Calculated properties

## ordered In0.5Al0.5N (P3m1), C on the N site (C(N)) (next to 4 Al), 25% C-doped
r²SCAN+rVV10 results
remark: doubtful: the moment doesn't fit the electron count, so bands are partly filled on this k-mesh
net spin moment of the cell: 0.792 μB
largest spin moment on one atom: 0.361 μB

## zinc blende AlP (F-43m), neutral missing P atom (v(P)), 54-atom simulation cell
DFT (PBE) results
net spin moment of the cell: 0.926 μB
largest spin moment on one atom: 0.045 μB

## Si2N2O (Cmc21), neutral Si vacancy, 30-atom cell
WC results
net spin moment of the cell: 4 μB
largest spin moment on one atom: 0.757 μB

## PbFe2TiO6 (R3), neutral Pb interstitial, 40-atom cell
DFT (PBEsol) results
net spin moment of the cell: 4 μB
largest spin moment on one atom: 3.579 μB

## NaReO4 (I4_1/a), N on the O site (N(O)), 6.25% N-doped
DFT-LDA results
net spin moment of the cell: 1 μB
largest spin moment on one atom: 0.669 μB

## LaGd3O6 (Pm), neutral missing Gd atom (v(Gd)) (site 2 of 3), 30-atom simulation cell
DFT (PBE) results
net spin moment of the cell: 55 μB
largest spin moment on one atom: 6.757 μB

## ordered Ge0.75Si0.25O2 (C2), In on the Ge site (In(Ge)) (site 2 of 2), site fraction 1/6
r2SCAN meta-GGA results
net spin moment of the cell: 1 μB
largest spin moment on one atom: 0.294 μB

## LiHS (Pmc2_1), Sb on the S site (Sb(S)) (site 1 of 2), site fraction 1/8
r2SCAN meta-GGA results
net spin moment of the cell: 1 μB
largest spin moment on one atom: 0.334 μB

## Cs3TeF (Pm-3m), As on the Te site (As(Te)), site fraction 1/7
DFT (PBE) results
net spin moment of the cell: 1 μB

## SnGe3Si2N8 (Pm), neutral missing Ge atom (v(Ge)) (site 2 of 3), 28-atom simulation cell
LAK results
net spin moment of the cell: 4 μB
largest spin moment on one atom: 0.714 μB

## NiBr2 (R-3m), In on the Ni site (In(Ni)), 14.3% In-doped
PBE+D3(BJ) results
net spin moment of the cell: 11 μB
largest spin moment on one atom: 1.312 μB

## α-quartz GeO2 (P3221), Bi substituting for Ge, 16.7% Bi
DFT (PBE) results
net spin moment of the cell: 1 μB
largest spin moment on one atom: 0.192 μB